Computed values

Task: estimate the DFT-r2SCAN result for Zr2AgB3 in R3m.
Answer: shear strain at maximum shear stress 4 % and (001)[100] ideal shear strength 2.5 GPa